DFT results

Crystal  Case  Functional  Remark  Result
the reaction Ru(chd)(CO)3* → Ru(CO)3* + chd* on Ru(10-11)  chd: 1,3-cyclohexadiene  r²SCAN+rVV10//rev-vdW-DF2  the same calculation in rev-vdW-DF2 missed its lab check; the saddle has no imaginary mode on a rigid slab; the barrier may be too low, as DFT didn't follow the whole path; an earlier saddle may be higher  forward activation barrier from the adsorbed reactant 0.29 eV; apparent activation barrier, referenced to the gas-phase reactant -4.93 eV
*N₂H₄ → *NH₂NH + *H over Mo(111)  -  rev-vdW-DF2  this method missed its lab check  forward activation barrier from the adsorbed reactant 0.46 eV; apparent activation barrier, referenced to the gas-phase reactant -1.01 eV
the reaction MoBr* → Mo* + Br* on Si-terminated tetragonal MoSi2(112)  -  rev-vdW-DF2  this method missed its lab check  forward activation barrier from the adsorbed reactant 0.91 eV
breakdown of Al(CH₃)Cl₂ already adsorbed on rhodium (111) into AlCl₂* and CH₃*  -  rev-vdW-DF2  this method missed its lab check  forward activation barrier from the adsorbed reactant 0.07 eV; apparent activation barrier, referenced to the gas-phase reactant -1.99 eV
reaction Ir(cod)* → Ir* + cod* on Ir(111)  cod: 1,5-cyclooctadiene  RPBE//rev-vdW-DF2  only an estimate, as no saddle converged  forward activation barrier from the adsorbed reactant 2.47 eV
splitting of chemisorbed AlCl₃I into adsorbed AlCl₂I and a chlorine adatom on Al-terminated θ-CuAl₂(001)  -  RPBE//rev-vdW-DF2  -  forward activation barrier from the adsorbed reactant 0.17 eV
transfer of one Cl atom from adsorbed cyclo[C(CH₂CH₃)(SiCl₂)CHCHCHCH] to the surface, giving cyclo[C(CH₂CH₃)(SiCl)CHCHCHCH]*, on the silicon-terminated (111) facet of CoSi₂  -  RPBE//rev-vdW-DF2  -  forward activation barrier from the adsorbed reactant 0.05 eV
reaction Ni(dmap)2* → Ni(CH3N(CH2)CH2CH(CH3)O)(dmap)* + H* on Ni(111)  dmap: 1-dimethylamino-2-propoxide  r²SCAN+rVV10//rev-vdW-DF2  the same calculation in rev-vdW-DF2 missed its lab check  forward activation barrier from the adsorbed reactant 0.89 eV; apparent activation barrier, referenced to the gas-phase reactant -2.09 eV
bond-breaking step that turns adsorbed SiClN(CH₃)₂ into adsorbed SiN(CH₃)₂ plus chlorine adatom on Ni/Si-terminated NiSi(111)  -  rev-vdW-DF2  this method missed its lab check; the surface itself rearranges  forward activation barrier from the adsorbed reactant 0.63 eV